Relaxed structures from a DFT study of the reaction IrCl(CO)3* → IrCl(CO)2* + CO* on Ir(111) precovered with 6.8 Cl per nm²

They can include metastable forms and reference structures, such as a clean host or a free molecule. Learned potentials proposed many of the starting structures, and made any amorphous part.

A slab (Cl7Ir96), relaxed in rev-vdW-DF2 with the first 64 atoms held:
103
Lattice="10.9144 0 0 -5.4572 9.4522 0 0 0 30" pbc="T T F"
Ir 1.364 0.788 6
Ir 4.093 0.788 6
Ir 6.822 0.788 6
Ir 9.55 0.788 6
Ir 0 3.151 6
Ir 2.729 3.151 6
Ir 5.457 3.151 6
Ir 8.186 3.151 6
Ir -1.364 5.514 6
Ir 1.364 5.514 6
Ir 4.093 5.514 6
Ir 6.822 5.514 6
Ir -2.729 7.877 6
Ir 0 7.877 6
Ir 2.729 7.877 6
Ir 5.457 7.877 6
Ir 0 0 8.228
Ir 2.729 0 8.228
Ir 5.457 0 8.228
Ir 8.186 0 8.228
Ir -1.364 2.363 8.228
Ir 1.364 2.363 8.228
Ir 4.093 2.363 8.228
Ir 6.822 2.363 8.228
Ir -2.729 4.726 8.228
Ir 0 4.726 8.228
Ir 2.729 4.726 8.228
Ir 5.457 4.726 8.228
Ir -4.093 7.089 8.228
Ir -1.364 7.089 8.228
Ir 1.364 7.089 8.228
Ir 4.093 7.089 8.228
Ir 0 1.575 10.456
Ir 2.729 1.575 10.456
Ir 5.457 1.575 10.456
Ir 8.186 1.575 10.456
Ir -1.364 3.938 10.456
Ir 1.364 3.938 10.456
Ir 4.093 3.938 10.456
Ir 6.822 3.938 10.456
Ir -2.729 6.301 10.456
Ir 0 6.301 10.456
Ir 2.729 6.301 10.456
Ir 5.457 6.301 10.456
Ir -4.093 8.665 10.456
Ir -1.364 8.665 10.456
Ir 1.364 8.665 10.456
Ir 4.093 8.665 10.456
Ir 1.364 0.788 12.684
Ir 4.093 0.788 12.684
Ir 6.822 0.788 12.684
Ir 9.55 0.788 12.684
Ir 0 3.151 12.684
Ir 2.729 3.151 12.684
Ir 5.457 3.151 12.684
Ir 8.186 3.151 12.684
Ir -1.364 5.514 12.684
Ir 1.364 5.514 12.684
Ir 4.093 5.514 12.684
Ir 6.822 5.514 12.684
Ir -2.729 7.877 12.684
Ir 0 7.877 12.684
Ir 2.729 7.877 12.684
Ir 5.457 7.877 12.684
Ir 9.557 2.345 14.944
Ir 1.36 2.378 14.913
Ir 4.096 2.356 14.873
Ir 6.836 2.359 14.889
Ir -0.004 4.733 14.88
Ir 2.739 4.717 14.929
Ir 5.47 4.735 14.884
Ir 8.178 4.726 14.938
Ir 4.099 7.086 14.866
Ir -5.442 9.445 14.872
Ir -2.715 9.43 14.913
Ir 0.003 9.447 14.938
Ir 2.73 9.45 14.866
Ir -4.078 7.091 14.964
Ir -1.354 7.087 14.98
Ir 1.368 7.089 14.957
Ir 2.748 1.593 17.034
Ir 5.441 1.56 17.047
Ir 4.109 8.663 17.006
Ir 0.003 1.575 17.11
Ir 8.218 1.558 17.105
Ir -1.366 3.908 17.058
Ir 1.362 3.922 17.113
Ir 4.079 3.919 17.057
Ir 6.855 3.935 17.078
Ir 0.018 6.274 17.12
Ir 2.772 6.318 17.087
Ir 5.457 6.316 17.09
Ir -4.1 8.666 17.099
Ir 1.401 8.665 17.099
Ir -2.731 6.279 17.157
Ir -1.348 8.672 17.161
Cl 5.431 3.13 18.996
Cl 7.673 0.317 19.142
Cl 0.796 0.475 19.133
Cl 4.099 6.452 19.148
Cl 0.584 5.032 19.151
Cl -2.882 5.962 19.446
Cl -1.274 8.927 19.454
